Calculated properties

1. near-interface V_O–H complex for SiO<sub>2</sub> on polar-face 4H-SiC, a-SiO<sub>2</sub>, 5.0 Å from interface 1 with the Si-terminated (0001) face of 4H-SiC: hybrid DFT (HSE06) (remark: one site in one model; a metastable level; the passivant doesn't stay bonded at the defect; its depth differs with its charge; this method missed its lab check) E<sub>t</sub> − E<sub>v</sub> (+3/+2), 4H-SiC 0.30 eV